formula; space group; case; theory; remark; result
Hf1 Ta3 V8; P3m1, No. 156; -; r2SCAN+SOC; -; DOS within ~0.4 eV of E_F 1.170 states/eV per atom
Ge3 Ru2; P-4c2, No. 116; Fe incorporated on the Ge sublattice (Fe_Ge) (5-fold site), site fraction 1/24; DFT-r2SCAN; doubtful: the moment doesn't fit the electron count, so bands are partly filled on this k-mesh; "net magnetic moment of the simulation cell (spin only) 4.445 Bohr magnetons; largest local magnetic moment (spin contribution) 3.523 Bohr magnetons"
Mg2ZrPt3; P4/mmm; Sc substituting for Zr, 1 in 4; DFT-r2SCAN; -; substitutional energy -0.50 eV
Al3 V1 Zr2; R-3m, No. 166; -; DFT (LDA); -; DOS within ~0.4 eV of E_F 0.911 states/eV per atom
Al2 In1 N1 P2; Imm2, No. 44; -; SevenNet-0 (machine-learned potential); -; K_0 88 GPa
Sc8CS4; R-3m; Zr substituting for Sc (4-fold site), 12.5% Zr; DFT-r2SCAN; -; DOS within ~0.4 eV of E_F 0.544 states/eV per atom
Ag1 Mg4 Pd1 Pt2(11-20); R-3m, No. 166; 11.2 Å thick layer; DFT-PBEsol; -; workfunction 4.15 eV
Ni4 U1 Zn1; F-43m, No. 216; Cu incorporated on the Zn sublattice (Cu_Zn), site fraction 1/4; PET-OMat-S (machine-learned potential); -; substitutional energy 0.16 eV
Se4 Ti1 Zr1; P2/m, No. 10; Mo incorporated on the Zr sublattice (Mo_Zr), site fraction 1/4; DFT-r2SCAN; -; "DOS within ~0.4 eV of E_F 0.250 states/eV per atom; spin polarisation of the electronic states near the Fermi level 44.62 %; net magnetic moment of the simulation cell (spin only) 2.333 Bohr magnetons; largest local magnetic moment (spin contribution) 1.692 Bohr magnetons"
BaSrTl4O4; P2/m; -; r2SCAN0; -; calculated energy gap 2.97 eV
S2 Te2 Y3(001); C2/m, No. 12; 21.5 Å thick layer; r2SCAN+rVV10; -; workfunction 4.17 eV
O8 Ta2 Zn3; C2/c, No. 15; Co incorporated on the Zn sublattice (Co_Zn) (site 1 of 2), site fraction 1/6; DFT-r2SCAN; -; "net magnetic moment of the simulation cell (spin only) 3.001 Bohr magnetons; largest local magnetic moment (spin contribution) 2.632 Bohr magnetons"
Mg2ZnO3; Ama2; (010) surface, 4.0 Å film; HISS; -; calculated energy gap 4.33 eV
Fe1 Ir3 Ru1; -; (001)-oriented film, slab thickness of about 10 Å, surface indexed in the ordered cell; DFT-PBEsol; -; "DOS within ~0.2 eV of E_F 1.142 states/eV per atom; spin polarisation of the electronic states near the Fermi level 3.62 %; largest local magnetic moment (spin contribution) 2.051 Bohr magnetons"
Po1 Y1(001); Fm-3m, No. 225; 6.2 Å thick layer; DFT-r2SCAN; -; E_surf 0.13 J/m2
Cl3 V1; P-31m, No. 162; free-standing 2D crystal, 2 monolayers; r2SCAN+D3(BJ); -; largest local magnetic moment (spin contribution) 1.815 Bohr magnetons
La3Pt2In3; P-62m; -; r2SCAN+SOC; doubtful: it includes the strain energy of another functional's geometry; enthalpy of formation -0.94 eV/atom
Al2 As2 B1 N1; Cm, No. 8; -; DFT-r2SCAN; -; calculated energy gap 0.32 eV
Ag3 In1(001); Pmmn, No. 59; 5.1 Å thick layer; DFT-PBEsol; -; DOS within ~0.2 eV of E_F 0.360 states/eV per atom
Ca2MnNi4As3; P-4m2; neutral H interstitial, 30-atom cell; SOGGA11; not the ground state; "DOS within ~0.4 eV of E_F 0.687 states/eV per atom; spin polarisation of the electronic states near the Fermi level 5.31 %; net magnetic moment of the simulation cell (spin only) 10.71 Bohr magnetons; largest local magnetic moment (spin contribution) 3.365 Bohr magnetons"
In6GaAs3Sb4; P1; Te substituting for As (next to 1 Ga and 3 In), 1 in 6; vdW-DF3-opt2; doubtful: it includes the strain energy of another functional's geometry; substitutional energy -0.03 eV
Co1 F6 Pt1; R-3, No. 148; -; DFT-r2SCAN; -; largest local magnetic moment (spin contribution) 2.689 Bohr magnetons
Al1 Ga3 Ni3 Pd1; R3, No. 146; -; DFT-r2SCAN; -; DOS within ~0.4 eV of E_F 0.346 states/eV per atom
Ba2 O6 Sn1 Ti1; Fm-3m, No. 225; P incorporated on the O sublattice (P_O), 16.7% P doping; DFT-r2SCAN; -; "doped-site bond distance d_avg, averaged over the 2 nearest neighbours 2.428 angstrom; change in average atomic volume 13.42 %"
In3B2PAs4; Imm2; -; DFT-r2SCAN; -; enthalpy of formation 0.04 eV/atom
C2 Ta1 Zr3; P-3m1, No. 164; -; r2SCAN+SOC; -; volume per atom 16.3 Å^3/atom
Au2 Rh1 Sc3(110); P4/mmm, No. 123; 9.3 Å thick layer; HSE12s+SOC; doubtful: it includes the strain energy of another functional's geometry; E_surf 1.30 J/m2
N4 Ta3 Ti5; P4mm, No. 99; O incorporated on the N sublattice (O_N) (site 4 of 4), site fraction 1/16; DFT-PBEsol; -; DOS within ~0.4 eV of E_F 0.733 states/eV per atom
Au2 Sn2 Sr1; P4/nmm, No. 129; -; PET-OMat-S (machine-learned potential); -; volume per atom 26.0 Å^3/atom
La2 Ni1 Sb1(010); Pnma, No. 62; 9.0 Å thick layer; DFT-PBEsol; -; E_surf 1.14 J/m2
Ta3 V1(110); Fm-3m, No. 225; 6.8 Å thick layer; DFT-r2SCAN; -; workfunction 4.86 eV
Mo2 Si6 W1(001); Fmmm, No. 69; 13.6 Å thick layer; PET-MAD-S 1.6 (machine-learned potential); -; E_surf 2.11 J/m2